DFT results

monoclinic Sb2S3 in C2/m, no. 12, 2D sheet, 2-layer | HSE06@PBE | theoretical E_g: 1.69 eV; vs lab value: bulk Sb2S3 (Pnma): band gap = 1.68 eV
monoclinic Pb3ZrSn2O9 in Cm, no. 8 | B3LYP | theoretical E_g: 4.72 eV
CuPt-type In0.5Ga0.5As, (11-20) surface, 8.3 Å thick layer | HSE06 hybrid DFT | theoretical E_g: 1.72 eV; vs lab value: In0.5Ga0.5As (alloy, F-43m): band gap = 0.72 eV (polycrystal, 300 K, direct, n = 5e16 to 2.5e18 cm-3, photoconductivity)
Al2Ga2MgZnO8 in Imm2 | DFT (PBEsol) | theoretical E_g: 3.51 eV
cubic Cr in Im-3m, no. 229, (001) surface, 7.0 Å thick layer | r2SCAN meta-GGA (remark: doubtful) | theoretical E_g: 0.00 eV; vs lab value: bulk Cr (bcc, Im-3m): band gap = 0 eV (a metal, no gap)
orthorhombic Hf2TiCN2 in Imm2, no. 44 | r2SCAN meta-GGA | theoretical E_g: 0.00 eV
orthorhombic PbSe in Cmcm, no. 63, 2D sheet, layer number N = 1 | DFT (PBEsol) | theoretical E_g: 1.17 eV; vs lab value: bulk PbSe (phase not stated): band gap = 0.26 eV (direct, at L point)
NbCrN in P4/nmm, (100) surface, 7.5 Å film | r2SCAN meta-GGA (remark: doubtful) | theoretical E_g: 0.00 eV